Computed values

tetragonal Al3PAs2(100) surface (space group No. 119), 7.9 Å film; PBEsol; EA: 4.40 eV
4H-germanium(0001) surface (space group No. 194), 13.1 Å film, hydrogen-capped; SCAN; EA: 4.10 eV
sinoite (disilicon dinitride oxide), (010) surface plane, 8.3 Å film; PBE0@PBE; EA: 2.64 eV
wurtzite GaAs (space group P63mc), (10-10) surface, 6.9 Å film; HSE06@PBE; EA: 3.57 eV [measured: GaAs (F-43m): electron affinity = 4.07 eV (p-type)]
rhombohedral SnNi2Sc2Te(11-20) surface (space group No. 160), 4.3 Å film; LDA; EA: 3.70 eV
hexagonal TiSiC2(11-20) surface (space group No. 186), 6.4 Å film; PBE; EA: 3.44 eV
trigonal PbSbAsO6(11-20) surface (space group No. 149), 7.8 Å film; HSE06@PBE; EA: 4.41 eV
NaSb (space group P21/c), (001) surface, 16.7 Å film; HSE06@PBE; EA: 2.61 eV
monoclinic BiSbSeTe2 (space group No. 11), free-standing 2D crystal, 1 layer; rev-vdW-DF2; EA: 4.41 eV
SnGeSiN4, slab cut parallel to the (100) plane, about 14 Å thick (on the ordered crystal's own axes), with Pb for the outermost Sn; PBE; EA: 5.15 eV
zinc-blende GaBi (space group F-43m), (110) surface, 9.1 Å film; WC; EA: 3.78 eV
monoclinic Sn4SSe7 (space group No. 6), free-standing 2D crystal, 1 layer; HSE06 (remark: doubtful); EA: 5.10 eV